DFT results

bixbyite yttria, migration of the gold interstitial, path: the lowest for long-range travel, charge +1 by r2SCAN (remark: it may have changed its form; not checked against measurements) → minimum hopping barrier among orientations at ε_biaxial = -2% in the (001) plane 0.618 eV, minimum hopping barrier among orientations at ε_biaxial = +2% in the (001) plane 0.578 eV